Calculated properties

## one Ag atom on free-standing pristine monolayer h-BN
r²SCAN+rVV10 results
remark: this method missed its lab check
binding energy at the most stable site, relative to the free atom (positive = bound): 0.29 eV
saddle-point energy for permeation relative to the free atom: 8.49 eV
energy change on moving one Ag atom from the bulk to its most stable site: 2.87 eV
transition-state energy for passing through the sheet, relative to bulk Ag: 11.66 eV

## one Ru atom on suspended single-layer 1H-MoS2 with two adjacent S2 double vacancies, each an empty column
HSE06+rVV10 on r²SCAN+rVV10 geometries results
remark: the same calculation in r2SCAN+rVV10 missed its lab check
binding energy at the most stable site, relative to the free atom (positive = bound): 4.89 eV
saddle-point energy for permeation relative to the free atom: -3.54 eV
energy relative to an adatom on the pristine sheet at its deepest site: -2.39 eV
saddle-point energy for permeation through the sheet, relative to an adatom on the pristine sheet: -1.05 eV

## Al (space group Fm-3m, cubic), defect pair of manganese and off-center fluorine, each replacing one aluminum atom,, 108-site supercell, pair separation 3.51 Å, lattice-site separation 4.88 Å, 2 common host neighbors, F coordinated by 3 Al
PBEsol on rescaled r²SCAN geometries results
remark: the same calculation in r2SCAN missed its lab check on indium's pairs in Cu and Ag; takes r2SCAN's k-mesh correction, which is too large for this functional; may include binding to the vacancy beside F; may not be converged with the k-mesh
binding energy (positive for attraction): 0.081 eV

## Cu (space group Fm-3m, cubic), Ta-Cl complex formed by replacing two Cu atoms with one Ta and one Cl, separated by 4.96 Å in a supercell with 108 lattice sites, nominal site-to-site distance 5.05 Å, 1 host atom adjacent to both
RPBE on rescaled r²SCAN geometries results
remark: the same calculation in r2SCAN missed its lab check on indium's pairs in Cu and Ag; the interaction reaches far, so further shells and periodic images may matter
binding energy (positive for attraction): 0.129 eV

## single Rh adatom on suspended single-layer 1H-MoS2 containing one S vacancy in its upper face, at 4% biaxial tension
HSE06+rVV10 on r²SCAN+rVV10 geometries results
remark: the same calculation in r2SCAN+rVV10 missed its lab check
binding energy at the most stable site, relative to the free atom (positive = bound): 4.82 eV
saddle-point energy for permeation relative to the free atom: -2.54 eV
energy relative to an adatom on the pristine sheet at its deepest site: -1.97 eV
saddle-point energy for permeation through the sheet, relative to an adatom on the pristine sheet: 0.31 eV

## one Cr atom on defect-free freestanding single-layer 1H-NbS2
r²SCAN+rVV10 on rev-vdW-DF2 geometries results
remark: this method missed its lab check; noisy, as this method makes the sheet falsely magnetic
binding energy at the most stable site, relative to the free atom (positive = bound): 3.41 eV
saddle-point energy for permeation relative to the free atom: 0.14 eV

## Na adatom on free-standing tetravacancy graphene (missing one C and its 3 nearest neighbours)
HSE06+rVV10 on r²SCAN+rVV10 geometries results
remark: the same calculation in r2SCAN+rVV10 missed its lab check
binding energy at the most stable site, relative to the free atom (positive = bound): 2.61 eV
saddle-point energy for permeation relative to the free atom: -1.81 eV
energy relative to an adatom on the pristine sheet at its deepest site: -1.81 eV
saddle-point energy for permeation through the sheet, relative to an adatom on the pristine sheet: -1.01 eV

## one W atom on free-standing monolayer 1H-TaS2 with one Ta vacancy
RPBE on rev-vdW-DF2 geometries results
remark: the same calculation in r2SCAN+rVV10 missed its lab check
binding energy at the most stable site, relative to the free atom (positive = bound): 12.36 eV
energy relative to an adatom on the pristine sheet at its deepest site: -7.31 eV

## single Sb atom on freestanding graphene with a H-terminated four-atom hole (one C and its three neighbours), one H on each of 6 rim atoms
rev-vdW-DF2 on r²SCAN+rVV10 geometries results
remark: the same calculation in r2SCAN+rVV10 missed its lab check
binding energy at the most stable site, relative to the free atom (positive = bound): 1.11 eV
saddle-point energy for permeation relative to the free atom: 0.15 eV
energy relative to an adatom on the pristine sheet at its deepest site: -0.93 eV
saddle-point energy for permeation through the sheet, relative to an adatom on the pristine sheet: 0.34 eV

## one Al atom on suspended single-layer 1H-WSe2 with two adjacent Se2 double vacancies, each an empty column
HSE06+rVV10 on r²SCAN+rVV10 geometries results
remark: the same calculation in r2SCAN+rVV10 missed its lab check
binding energy at the most stable site, relative to the free atom (positive = bound): 3.58 eV
saddle-point energy for permeation relative to the free atom: -2.89 eV
energy relative to an adatom on the pristine sheet at its deepest site: -2.55 eV
saddle-point energy for permeation through the sheet, relative to an adatom on the pristine sheet: -1.85 eV

## lone Rh atom on a substrate-free pristine InSe single layer
RPBE on r²SCAN+rVV10 geometries results
remark: the same calculation in r2SCAN+rVV10 missed its lab check
binding energy at the most stable site, relative to the free atom (positive = bound): 4.05 eV
saddle-point energy for permeation relative to the free atom: -2.29 eV

## one Bi atom on free-standing monolayer 1H-TaS2 with one Ta vacancy
rev-vdW-DF2 results
remark: the same calculation in r2SCAN+rVV10 missed its lab check
binding energy at the most stable site, relative to the free atom (positive = bound): 4.13 eV
saddle-point energy for permeation relative to the free atom: -3.06 eV
energy change on moving one Bi atom from the bulk to its most stable site: -1.35 eV
transition-state energy for passing through the sheet, relative to bulk Bi: -0.28 eV
energy relative to an adatom on the pristine sheet at its deepest site: -1.76 eV
saddle-point energy for permeation through the sheet, relative to an adatom on the pristine sheet: -0.69 eV

## one Au atom on defect-free freestanding single-layer 1H-TaS2
RPBE on rev-vdW-DF2 geometries results
remark: the same calculation in r2SCAN+rVV10 missed its lab check
binding energy at the most stable site, relative to the free atom (positive = bound): 0.93 eV
saddle-point energy for permeation relative to the free atom: 2.50 eV

## single Sc atom on a freestanding 1L graphene sheet with no defects
RPBE on r²SCAN+rVV10 geometries results
remark: the same calculation in r2SCAN+rVV10 missed its lab check
binding energy at the most stable site, relative to the free atom (positive = bound): 0.86 eV
saddle-point energy for permeation relative to the free atom: 5.79 eV

## one In atom on free-standing graphene with a six-atom hole (one ring)
HSE06+rVV10 on r²SCAN+rVV10 geometries results
remark: the same calculation in r2SCAN+rVV10 missed its lab check
binding energy at the most stable site, relative to the free atom (positive = bound): 5.35 eV
energy relative to an adatom on the pristine sheet at its deepest site: -4.41 eV

## one Ru atom on a free-standing 1H-WS2 sheet missing one complete WS_6 trigonal prism
r²SCAN+rVV10 results
remark: this method missed its lab check; the empty opening is metastable
binding energy at the most stable site, relative to the free atom (positive = bound): 7.44 eV
energy change on moving one Ru atom from the bulk to its most stable site: -0.77 eV
energy relative to an adatom on the pristine sheet at its deepest site: -4.92 eV

## one Al atom on free-standing monolayer 1H-WS2 with two S vacancies, one in each face and as close as they can be
HSE06+rVV10 on r²SCAN+rVV10 geometries results
remark: the same calculation in r2SCAN+rVV10 missed its lab check
binding energy at the most stable site, relative to the free atom (positive = bound): 2.44 eV
saddle-point energy for permeation relative to the free atom: 0.46 eV
energy relative to an adatom on the pristine sheet at its deepest site: -1.28 eV
saddle-point energy for permeation through the sheet, relative to an adatom on the pristine sheet: 1.62 eV

## one cadmium atom on an unsupported 1H-WS2 monolayer with a pair of sulfur vacancies stacked directly above one another in the two faces
HSE06+rVV10 on r²SCAN+rVV10 geometries results
remark: the same calculation in r2SCAN+rVV10 missed its lab check
binding energy at the most stable site, relative to the free atom (positive = bound): 0.32 eV
saddle-point energy for permeation relative to the free atom: 4.33 eV
energy relative to an adatom on the pristine sheet at its deepest site: -0.10 eV
saddle-point energy for permeation through the sheet, relative to an adatom on the pristine sheet: 4.55 eV

## one Cs atom on free-standing graphene with a six-atom hole (one ring) whose 6 rim atoms are replaced by O
r²SCAN+rVV10 results
remark: this method missed its lab check
binding energy at the most stable site, relative to the free atom (positive = bound): 2.38 eV
saddle-point energy for permeation relative to the free atom: -2.05 eV
energy change on moving one Cs atom from the bulk to its most stable site: -1.60 eV
transition-state energy for passing through the sheet, relative to bulk Cs: -1.28 eV
energy relative to an adatom on the pristine sheet at its deepest site: -0.63 eV
saddle-point energy for permeation through the sheet, relative to an adatom on the pristine sheet: -0.31 eV

## lone antimony atom on a free-standing one-layer 1H-TaS2 membrane with one missing S atom in the top face
RPBE on rev-vdW-DF2 geometries results
remark: the same calculation in r2SCAN+rVV10 missed its lab check
binding energy at the most stable site, relative to the free atom (positive = bound): 2.02 eV
saddle-point energy for permeation relative to the free atom: 2.11 eV
energy relative to an adatom on the pristine sheet at its deepest site: -0.45 eV
saddle-point energy for permeation through the sheet, relative to an adatom on the pristine sheet: 3.68 eV

## one Au atom on free-standing pristine monolayer 1H-WSe2, at 2% biaxial tension
HSE06+rVV10 on r²SCAN+rVV10 geometries results
remark: the same calculation in r2SCAN+rVV10 missed its lab check
binding energy at the most stable site, relative to the free atom (positive = bound): 0.82 eV
saddle-point energy for permeation relative to the free atom: 1.84 eV

## Na single atom on suspended monolayer h-BN with a single V_B defect
r²SCAN+rVV10 results
remark: this method missed its lab check
binding energy at the most stable site, relative to the free atom (positive = bound): 4.15 eV
saddle-point energy for permeation relative to the free atom: -0.99 eV
energy change on moving one Na atom from the bulk to its most stable site: -3.02 eV
transition-state energy for passing through the sheet, relative to bulk Na: 0.14 eV
energy relative to an adatom on the pristine sheet at its deepest site: -4.01 eV
saddle-point energy for permeation through the sheet, relative to an adatom on the pristine sheet: -0.85 eV

## Mo adatom on free-standing tetravacancy graphene (missing one C and its 3 nearest neighbours)
r²SCAN+rVV10 results
remark: this method missed its lab check
binding energy at the most stable site, relative to the free atom (positive = bound): 4.92 eV
energy change on moving one Mo atom from the bulk to its most stable site: 1.07 eV
energy relative to an adatom on the pristine sheet at its deepest site: -4.63 eV

## one W atom on free-standing monolayer 1T-TiS2 with one S vacancy in the upper face
HSE06+rVV10 on r²SCAN+rVV10 geometries results
remark: the same calculation in r2SCAN+rVV10 missed its lab check
binding energy at the most stable site, relative to the free atom (positive = bound): 6.15 eV
energy relative to an adatom on the pristine sheet at its deepest site: -0.87 eV